DFT results

We ran r2SCAN ΔSCF on an O atom (of a hydroxyl; neighbours Zn at 2.01 Å (which has 4 O), Zn at 2.06 Å (4 O), In at 2.34 Å (6 O); H at 0.968 Å; 0.97 Å from the defect) at interstitial H (charge -1; as a hydroxyl; nearest metals Zn at 2.6 Å, Zn at 2.7 Å, Zn at 2.8 Å, In at 2.9 Å and In at 3.3 Å) in a-InGaZnO4 obtained at a quenching rate of 270 K ps⁻¹ (remark: a learned potential made the glass; metals trap two of the electrons, and in HSE06 such forms are almost never as stable as charge +1; includes a lasting rearrangement of the glass; without the cell's charged background, about 0.2 eV higher per unit of positive charge) and found that its EB(O 1s) − ⟨EB(O 1s, defect-free film)⟩ is 1.44 eV.